Simulation summary

GGA-PBEsol gives Cd2MgBeTeSe3 in Cm (remark: doubtful) a static relative permittivity of 9.9.